Computed values

| formula | symmetry | functional | result | lab value |
|---|---|---|---|---|
| GdHg2 | No. 191 | DFT (r2SCAN) | density 12.82 g/cm³; energy above competing phases -36 meV/atom; cohesive energy 2.14 eV/atom; states at Fermi level 0.52 per eV per atom | - |
| HfNb2C2 | No. 71 | DFT (r2SCAN) | density 9.28 g/cm³; energy above competing phases 45 meV/atom; cohesive energy 7.63 eV/atom; states at Fermi level 0.27 per eV per atom | - |
| Zr4ZnC2 | No. 63 | DFT (r2SCAN) | density 6.56 g/cm³; energy above competing phases 33 meV/atom; cohesive energy 6.33 eV/atom; states at Fermi level 0.46 per eV per atom | - |
| Ta3AlB8 | No. 191 | DFT (r2SCAN) | density 10.09 g/cm³; energy above competing phases 87 meV/atom; cohesive energy 6.94 eV/atom; states at Fermi level 0.23 per eV per atom | - |
| Al72O71N24S | Cm | DFT (r2SCAN) | density 3.73 g/cm³; energy above competing phases 73 meV/atom; cohesive energy 6.18 eV/atom | - |
| CaSc2Cu4Si4 | Immm | DFT (r2SCAN) | density 4.80 g/cm³; energy above competing phases 6 meV/atom; cohesive energy 4.61 eV/atom; states at Fermi level 0.28 per eV per atom | - |
| Sr2Au3Bi | No. 44 | DFT (r2SCAN) | density 9.74 g/cm³; energy above competing phases 36 meV/atom; cohesive energy 3.47 eV/atom; states at Fermi level 0.22 per eV per atom | - |
| Ba5InIr4O18 | P1 | DFT (r2SCAN) | density 7.21 g/cm³; energy above competing phases 79 meV/atom; cohesive energy 5.04 eV/atom | - |
| Cs8Cd8MnIn7F48 | No. 2 | DFT (r2SCAN) | density 4.83 g/cm³; energy above competing phases 5 meV/atom; cohesive energy 3.85 eV/atom | - |
| α-Zn3V2O8 | - | r2SCAN+D4 | density 4.96 g/cm³; energy above competing phases -11 meV/atom | density = 5000 kg/m³, or 5 g/cm³ |
| PtSnS | Pca21 | DFT (r2SCAN) | density 9.82 g/cm³; energy above competing phases -100 meV/atom; cohesive energy 4.63 eV/atom | PtSnS (orthorhombic): density = 10.06 g/cm³ (X-ray density) |
| Bi2FeAlO6 | Pc | DFT (r2SCAN) | density 7.84 g/cm³; cohesive energy 4.84 eV/atom | - |
| V2Pt3 | No. 139 | DFT (r2SCAN) | density 15.83 g/cm³; energy above competing phases 29 meV/atom; cohesive energy 5.89 eV/atom; states at Fermi level 0.65 per eV per atom | - |
| Sc2Zr3C4 | No. 12 | DFT (r2SCAN) | density 5.21 g/cm³; energy above competing phases 16 meV/atom; cohesive energy 7.02 eV/atom; states at Fermi level 0.27 per eV per atom | - |
| NaAsF6 | No. 225 | r2SCAN+rVV10 | density 2.81 g/cm³; energy above competing phases 24 meV/atom; cohesive energy 3.75 eV/atom | - |
| Er2CuGa | No. 123 | DFT (r2SCAN) | density 9.32 g/cm³; energy above competing phases 40 meV/atom; states at Fermi level 0.54 per eV per atom | - |